[PBEsol on HSE06 geometries] diamond cubic elemental silicon, rhodium at an interstitial site (Rh_i), charge 0, spin 1/2, about C2v symmetry, nucleus: Si with 4 Si at 2.32 to 2.40 Å and 1 Rh at 2.41 Å, 2.41 Å from the atom with the most spin, mean of 2 alike (remark: not a gapped ground state in this method; sensitive to the k-mesh): net spin on the atom (in its Voronoi cell) = 0.054 electrons